First-principles data

compound  symmetry  system  method  remark  smallest-magnitude principal value of the ⁶⁹Ga hyperfine tensor [MHz]  intermediate-magnitude principal value of the ⁶⁹Ga hyperfine tensor [MHz]  ⁶⁹Ga principal hyperfine coupling constant (largest in magnitude) [MHz]
wurtzite gallium nitride  P63mc  complex formed by a boron-on-gallium substitution and a gallium vacancy, charge -1, spin 1, about C1 symmetry, nucleus: Ga with 4 N at 1.92 to 1.99 Å, 3.62 Å from the atom with the most spin  DFT-HSE06  the isotropic part lacks core polarization  -52.9  -54.4  -54.8